Crystal & Symmetry & Method & Result \\
\hline
BaMg$_4$Si$_2$ & No. 65 & DFT-r2SCAN & average Bader volume per Ba atom 27.0 Å3; average Bader volume per Mg atom 14.8 Å3; average Bader volume per Si atom 39.9 Å3 \\
CaV$_4$O$_4$(PO$_4$)$_4$ & No. 2 & r²SCAN+U & average Bader volume per Ca atom 12.1 Å3; average Bader volume per V atom 6.6 Å3; average Bader volume per P atom 2.7 Å3; average Bader volume per O atom 14.4 Å3 \\